Rb4Zr6CCl18 (C2/m) by r²SCAN+rVV10 => bulk over shear modulus 4.07, longitudinal sound speed 2.55 km/s, transverse sound speed 1.10 km/s, mean sound speed 1.24 km/s, Debye temperature 123 K, minimum lattice thermal conductivity 0.29 W/(m K)
langbeinite-type Cs₂Ca₂Be₃F₁₂ by r²SCAN => bulk over shear modulus 1.55, longitudinal sound speed 4.07 km/s, transverse sound speed 2.40 km/s, mean sound speed 2.66 km/s, Debye temperature 315 K, minimum lattice thermal conductivity 0.78 W/(m K)